DFT results

the gas-phase reaction Sn(CH2tBu)Cl3 → SnCl3 + CH2tBu by PBE0-D3(BJ) => R(Sn-C_LG) in the reactant, LG = leaving group 2.138 Å, sum of Wiberg-Mayer bond orders to the leaving ligand 0.85, inverse compliance constant of the breaking bond 201 N/m, sum of Bader atomic charges over the leaving ligand in the reactant -0.18 e, vertical electronic dissociation energy (unrelaxed fragments) 308 kJ/mol